Simulation summary

Task: estimate the RPBE//rev-vdW-DF2 result for the dissociation of adsorbed N2H4 into 2 adsorbed NH2 on Ru(10-15) at a Cp precoverage of 1.8 nm⁻² (lateral cell area: 1.69 nm²).
Answer: barrier height from the adsorbed reactant to the transition state 0.19 eV and reverse reaction barrier with respect to separately adsorbed products 2.78 eV

Q: What does optB88-vdW//rev-vdW-DF2 give for HCOOH(ads) → CHOH(ads) + O(ads) on Ir(211) at a CH2CHCH2 precoverage of 1.8 nm⁻² (lateral cell area: 1.09 nm²) (remark: the same calculation in rev-vdW-DF2 missed its lab check on clean surfaces' barriers)?
A: The barrier height from the adsorbed reactant to the transition state is 0.68 eV, the reverse reaction barrier with respect to separately adsorbed products is 1.19 eV and the coverage-induced shift of the transition-state energy from its clean-surface value, both relative to the gas phase is 0.05 eV.

Q: What does r2SCAN+rVV10//rev-vdW-DF2 give for the elementary step cyclo[CH(SiI)CHCHCHCH]_ads → cyclo[CH(Si)CHCHCHCH]_ads + I_ads at the Si-terminated Mo5Si3(110) surface (remark: the same calculation in rev-vdW-DF2 missed its lab check; a bond is so stretched that an adsorbate may be little more than its pieces; the barrier may be far too high, as the path may not begin at the reactant's lowest pose)?
A: The barrier height from the adsorbed reactant to the transition state is 0.78 eV.

Task: estimate the rev-vdW-DF2 result for the reaction TiCpCl3* → TiCl3* + (Cp)* on Al-terminated Al3Ti(110) precovered with 2.9 CH3CH(CH2)CH3 per nm² (1.4 nm² cell) (remark: this method missed its lab check on clean surfaces' barriers; the program warned about an electronic state; the barrier may be too high, as the path starts above the reactants' lowest state; the layer rearranges into a higher form than its reference, and a lower one may exist; the search may have missed a lower arrangement of the layer).
Answer: barrier height from the adsorbed reactant to the transition state 1.72 eV

Task: estimate the RPBE//rev-vdW-DF2 result for the reaction AlH3(N(CH3)3)* → AlH3* + N(CH3)3* on Al/Ni-terminated NiAl(110) precovered with 2.4 dmap per nm² (1.64 nm² cell, dmap: 1-dimethylamino-2-propoxide) (remark: the layer has a lower arrangement that the search missed; the barrier may be far too high, as the path may not begin at the reactant's lowest pose).
Answer: barrier height from the adsorbed reactant to the transition state 1.43 eV

Q: What does r2SCAN+rVV10//rev-vdW-DF2 give for the reaction CHCCCHCO* → CHCCCH* + CO* on Rh(100) (remark: the same calculation in rev-vdW-DF2 missed its lab check)?
A: The barrier height from the adsorbed reactant to the transition state is 0.67 eV.

Q: What does rev-vdW-DF2 give for the reaction RuCl2(CO)3* → RuCl(CO)3* + Cl* on Ru/Si-terminated CsCl-type RuSi(110) precovered with 3.1 N(CH3)2 per nm² (0.97 nm² cell) (remark: this method missed its lab check on clean surfaces' barriers; the surface itself rearranges; the barrier may be too high, as the path starts above the reactants' lowest state)?
A: The barrier height from the adsorbed reactant to the transition state is 1.23 eV.

Task: estimate the RPBE//rev-vdW-DF2 result for the reaction SiH4* → SiH3* + H* on Si-terminated Mo3Si(110) precovered with 8.9 Si per nm² (1.35 nm² cell) (remark: the reactant is unbound in this method, so this means little).
Answer: barrier height from the adsorbed reactant to the transition state 0.52 eV

Q: What does RPBE//rev-vdW-DF2 give for the reaction CH3CHCHC(CH3)O* → CH3CCHC(CH3)O* + H* on Al-terminated Ni2Al3(10-11)?
A: The barrier height from the adsorbed reactant to the transition state is 1.92 eV and the E_a,app (from the gas-phase reactant) is -0.08 eV.

Q: What does optB88-vdW//rev-vdW-DF2 give for the reaction cyclo[CH2CH2CHCHCH]* → CpH* + H* on Si/Ti-terminated Ti5Si3(0001) (remark: the same calculation in rev-vdW-DF2 missed its lab check; the program warned about an electronic state)?
A: The barrier height from the adsorbed reactant to the transition state is 0.81 eV.

Task: estimate the r2SCAN+rVV10//rev-vdW-DF2 result for SiH3N(CH3)2* → SiH2N(CH3)2* + H* on Si-terminated C54-TiSi2(111) (8.8 preadsorbed Si/nm²) (lateral cell area: 1.36 nm²) (remark: the same calculation in rev-vdW-DF2 missed its lab check on clean surfaces' barriers).
Answer: barrier height from the adsorbed reactant to the transition state 0.69 eV, reverse reaction barrier with respect to separately adsorbed products 1.00 eV and E_a,app (from the gas-phase reactant) -0.29 eV

Q: What does rev-vdW-DF2 give for the reaction AlH3(N(CH3)3)* → AlH3* + N(CH3)3* on Al-terminated θ-CuAl2(001) precovered with 3.3 (Cp) per nm² (lateral cell area: 1.83 nm²) (remark: this method missed its lab check on clean surfaces' barriers; the surface itself rearranges; an adsorbed state may be short-lived; the barrier may be far too high, as the path may not begin at the reactant's lowest pose; the saddle has no imaginary mode on a rigid slab; the layer rearranges into a higher form than its reference, and a lower one may exist; the search may have missed a lower arrangement of the layer)?
A: The barrier height from the adsorbed reactant to the transition state is 0.91 eV.

Task: estimate the optB88-vdW//rev-vdW-DF2 result for the CH3C(CH2)N* → CH2C(CH2)N* + H* step on the (001) face of Al/Cu-terminated η2-CuAl, indexed with b < c < a (remark: the same calculation in rev-vdW-DF2 missed its lab check; the barrier may be too low, as DFT didn't follow the whole path).
Answer: barrier height from the adsorbed reactant to the transition state 1.11 eV

Task: estimate the RPBE//rev-vdW-DF2 result for the reaction ScCp2Cl* → ScCpCl* + (Cp)* on Sc/Si-terminated ScSi(010) (axes c < a < b) (remark: DFT didn't follow the whole path).
Answer: barrier height from the adsorbed reactant to the transition state 0.25 eV and E_a,app (from the gas-phase reactant) -0.40 eV

Q: What does r2SCAN+rVV10//rev-vdW-DF2 give for the decomposition of SiH4* to SiH3* + H* over silicon-terminated NiSi2(111) with preadsorbed chlorine (9.5 atoms/nm²) (lateral cell area: 1.15 nm²) (remark: the same calculation in rev-vdW-DF2 missed its lab check on clean surfaces' barriers; the surface itself rearranges; the layer rearranges into a higher form than its reference, and a lower one may exist)?
A: The barrier height from the adsorbed reactant to the transition state is 1.58 eV, the reverse reaction barrier with respect to separately adsorbed products is 1.12 eV, the E_a,app (from the gas-phase reactant) is 1.40 eV and the coverage-induced shift of the transition-state energy from its clean-surface value, both relative to the gas phase is 0.84 eV.

Task: estimate the r2SCAN+rVV10//rev-vdW-DF2 result for the reaction Rh(C2H4)2* → Rh(C2H4)* + C2H4* on Al/Rh-terminated RhAl(110) precovered with 4.0 Al(CH3) per nm² (1.01 nm² cell) (remark: the same calculation in rev-vdW-DF2 missed its lab check on clean surfaces' barriers; an adsorbed state may be short-lived).
Answer: barrier height from the adsorbed reactant to the transition state 0.78 eV

Q: What does rev-vdW-DF2 give for H elimination from adsorbed cyclo[C(CH2)CCHCHCH] to cyclo[C(CH)CCHCHCH]* and H* on the ZrSi2(021) surface terminated by Si (axes c < a < b) (remark: this method missed its lab check; the barrier may be far too high, as the path may not begin at the reactant's lowest pose)?
A: The barrier height from the adsorbed reactant to the transition state is 1.02 eV.

Task: estimate the r2SCAN+rVV10//rev-vdW-DF2 result for the fragmentation Ta(CH3O)5(NH2)(a) → Ta(CH3O)5(a) + NH2(a) on (10-11)-oriented ε-TaN with nitrogen termination (remark: the same calculation in rev-vdW-DF2 missed its lab check).
Answer: barrier height from the adsorbed reactant to the transition state 0.30 eV

Q: What does r2SCAN+rVV10//rev-vdW-DF2 give for SiCl3CH2CHCH2* dissociation to SiCl2CH2CHCH2* + Cl* on the CoSi2(110) surface exposing both Co and Si (remark: the same calculation in rev-vdW-DF2 missed its lab check)?
A: The barrier height from the adsorbed reactant to the transition state is 0.63 eV and the E_a,app (from the gas-phase reactant) is -0.99 eV.

Task: estimate the RPBE//rev-vdW-DF2 result for the reaction SiHC(CH3)(NCH3)2* → Me-amd* + SiH* on Co(0001) (Me-amd: N,N'-dimethylacetamidinate) (remark: the saddle has no imaginary mode on a rigid slab).
Answer: barrier height from the adsorbed reactant to the transition state 0.15 eV

Task: estimate the rev-vdW-DF2 result for the reaction RuCl4* → RuCl3* + Cl* on Al-terminated RuAl(100) precovered with 2.8 CH3CH(CH2)CH3 per nm² (1.07 nm² cell) (remark: this method missed its lab check on clean surfaces' barriers; the layer rearranges into a higher form than its reference, and a lower one may exist).
Answer: barrier height from the adsorbed reactant to the transition state 0.55 eV

Task: estimate the rev-vdW-DF2 result for the reaction NbH3Cp2* → NbH2Cp2* + H* on Si-terminated NbSi2(10-12) precovered with 4.9 I per nm² (lateral cell area: 2.05 nm²) (remark: this method missed its lab check on clean surfaces' barriers; the surface itself rearranges).
Answer: barrier height from the adsorbed reactant to the transition state 0.76 eV

Task: estimate the RPBE//rev-vdW-DF2 result for the reaction Mo(PhMe)2* → Mo(PhMe)* + PhMe* on Mo(110) precovered with 1.1 PhMe per nm² (lateral cell area: 1.75 nm²) (remark: the barrier may be far too high, as the path may not begin at the reactant's lowest pose; the path may rise further; only an estimate, as no saddle converged; the reactant is unbound in this method, so this means little).
Answer: barrier height from the adsorbed reactant to the transition state 0.95 eV

Q: What does optB88-vdW//rev-vdW-DF2 give for the Si2H6* → SiH3SiH2* + H* step on Co/Si-terminated CoSi(100) carrying 1.3 preadsorbed N,N'-diisopropylacetamidinate (iPr-amd) ligands per nm² (1.56 nm² cell, iPr-amd: N,N'-diisopropylacetamidinate) (remark: the same calculation in rev-vdW-DF2 missed its lab check on clean surfaces' barriers; it may split as it lands)?
A: The barrier height from the adsorbed reactant to the transition state is 0.56 eV.

Q: What does optB88-vdW//rev-vdW-DF2 give for the elementary step ZrF3* → ZrF2* + F* on D0₂₃-type ZrAl3(110) with Al termination (remark: the same calculation in rev-vdW-DF2 missed its lab check)?
A: The barrier height from the adsorbed reactant to the transition state is 0.69 eV.

Q: What does RPBE//rev-vdW-DF2 give for the reaction Ni(tmeda)Cl2* → Ni(CH3N(CH3)CH2CHN(CH3)CH3)Cl2* + H* on Ni/Si-terminated NiSi(010) (axes b < a < c) (tmeda: tetramethylethylenediamine) (remark: the surface itself rearranges; may be bound too weakly, as this method favours another spin; the path may rise further; a lower path, on which other bonds change too, may exist; it probably has a faster way to split; may include a sideways shift of the top layer, which this method favours; only an estimate, as no saddle converged; further bonds break past the saddle)?
A: The barrier height from the adsorbed reactant to the transition state is 1.19 eV.

Q: What does RPBE//rev-vdW-DF2 give for the reaction Ni(CH2CHCH2)(Cp)* → Ni(Cp)* + CH2CHCH2* on Ni-terminated δ-Ni2Si(100) (axes b < a < c) precovered with 13.4 Si per nm² (1.05 nm² cell) (remark: the surface itself rearranges; the top lies below the separated reactants or products)?
A: The barrier height from the adsorbed reactant to the transition state is -0.08 eV and the E_a,app (from the gas-phase reactant) is -1.05 eV.

Q: What does RPBE//rev-vdW-DF2 give for I loss from adsorbed AlI3 to give AlI2* and I* on the Al/Ir termination of IrAl(110) in the presence of preadsorbed Ir (15.6 atoms nm⁻²) (lateral cell area: 1.02 nm²) (remark: a bond is so stretched that an adsorbate may be little more than its pieces; an adsorbed state may be short-lived; it may split as it lands)?
A: The barrier height from the adsorbed reactant to the transition state is 0.26 eV.

Task: estimate the rev-vdW-DF2 result for the reaction CuO(Cp)* → CuO* + (Cp)* on Cu(111) (remark: this method missed its lab check).
Answer: barrier height from the adsorbed reactant to the transition state 0.61 eV

Q: What does r2SCAN+rVV10//rev-vdW-DF2 give for the reaction IrCl(CO)3* → IrCl(CO)2* + CO* on Si-terminated IrSi(011) (axes b < a < c) precovered with 19.1 Ir per nm² (1.57 nm² cell) (remark: the same calculation in rev-vdW-DF2 missed its lab check on clean surfaces' barriers; an adsorbed state may be short-lived; it may split as it lands; the top lies below the separated reactants or products)?
A: The barrier height from the adsorbed reactant to the transition state is -0.01 eV.

Task: estimate the optB88-vdW//rev-vdW-DF2 result for the reaction Hf(CH3O)(MeCp)2(NH2)* → Hf(CH3O)(MeCp)2(NH)* + H* on Hf/N-terminated HfN(100) (remark: the same calculation in rev-vdW-DF2 missed its lab check).
Answer: barrier height from the adsorbed reactant to the transition state 1.35 eV

Q: What does RPBE//rev-vdW-DF2 give for the dissociation of adsorbed MoOI into adsorbed MoI and O on Mo/Si-terminated tetragonal MoSi2(110) (remark: the saddle has no imaginary mode on a rigid slab)?
A: The barrier height from the adsorbed reactant to the transition state is 1.23 eV.